First-principles data

## CdBaO$_2$ (#123), (102) slab
r2SCAN results
surface energy: 0.62 J/m²

## IrInCoS$_4$ (#91)
r²SCAN+rVV10 results
computed least direct gap: 1.01 eV

## HfCrTe (#129), double counting: fixed, bands: r2scan, kelvin: 600
r²SCAN+DMFT at 600 K with a fixed double counting, paramagnetic results
paramagnet's gap by DMFT: 0.0 eV
paramagnet's largest lasting local moment along one axis by DMFT: 2.38 μB
largest instantaneous local moment along one axis by DMFT: 3.05 μB

## Cu$_4$Li$_{22}$O$_{13}$ (#12)
r2SCAN results
net moment: 0.00 μB per atom

## Ag$_2$Sr$_2$O$_3$ (#59)
r2SCAN results
volume: 16.1 Å³ per atom

## Al$_2$Ge$_2$O$_7$ (#10)
r2SCAN results
shear modulus: 120 GPa
Young's modulus: 302 GPa

## ZrWO4 (Pmn21)
r2SCAN results
computed band gap: 1.06 eV

## needle-like SrHfSe3 (Pnma)
r2SCAN results
electronic permittivity by r2SCAN: 7.54